DFT results

r2SCAN gives the 11 O atoms (those within 4 Å of the defect) at interstitial H (charge -1; as H on metal; nearest metals Zn at 1.6 Å, In at 1.8 Å, Ga at 2.5 Å, Zn at 3.0 Å and In at 3.2 Å) in InGaZnO4 (amorphous, quench rate = 270 K/ps) (remark: not checked against measurements; a learned potential made the glass; usually not the lowest form at this charge; without the cell's charged background, about 0.2 eV higher per unit of positive charge) a mean initial-state chemical shift in O 1s binding energy with respect to the same sites in the defect-free host of -0.17 eV.